Compound, Symmetry, System, Theory, Remark, Result
Pb7Se5Te2, C2/m, "neutral Se vacancy defect (site 3 of 3), 42-atom host supercell, chemical potentials taken from the elemental phases", DFT (r2SCAN), -, E_form 2.58 eV
PtCl2Br2, P-1, "S at the Br position, site fraction 1/14", rVV10, -, calculated maximum bandgap in the neighbourhood of the Fermi energy 0.324 eV; calculated gap between the highest occupied and lowest unoccupied levels 0.324 eV
SrAl, -, "(10-10) thin film, approximately 12 Å thick, with Zn on the outermost Al sites", hybrid DFT (HSE06), -, electronic DOS in a window of about ±0.2 eV centered on the Fermi energy 0.666 states/eV per atom
SrAu2Ga2, P4/nmm, "neutral Ga vacancy defect (5-fold site), cell size N_atoms = 30", DFT (r2SCAN), -, electronic DOS in a window of about ±0.4 eV centered on the Fermi energy 0.419 states/eV per atom
Y4ZnN3, P63/mmc, "neutral native N interstitial, 48-atom host supercell, chemical potentials taken from the elemental phases", r²SCAN+rVV10, -, E_form -1.31 eV
Hf2SnS5Se, -, "neutral Hf vacancy (next to 6 S) in a sheet, 27-atom cell", DFT-PBEsol, doubtful, EA 5.18 eV
Pt2Ni3Al5, P2/m, "(110) facet, 5.4 Å thick", DFT-PBEsol, -, surface energy σ 1.99 J/m2
HfTi2VSe8, P2/m, "ultrathin sheet, 1-layer slab", HSE06+D3(BJ), -, magnetic moment per atom 0.10 μB per atom
CuGaOS, P21/c, "(001) facet, 8.8 Å thick", PET-OMat-S (machine-learned potential), -, surface energy σ 0.57 J/m2
LaScAl4, C2/m, "neutral Sc vacancy defect, cell size N_atoms = 36", DFT (LDA), -, electronic DOS in a window of about ±0.4 eV centered on the Fermi energy 0.560 states/eV per atom
In2AsSb, P4/nmm, "(100) surface, 5.7 Å film", hybrid DFT (HSE06), doubtful: it includes the strain energy of another functional's geometry, surface energy σ 0.25 J/m2
Rh2B, -, "(001) thin film, approximately 8 Å thick, with Pd on the outermost Rh sites", hybrid DFT (HSE06), -, calculated band gap 0.00 eV